Calculated properties

* SiTe2, 2D sheet: HISS ionization energy 5.9 eV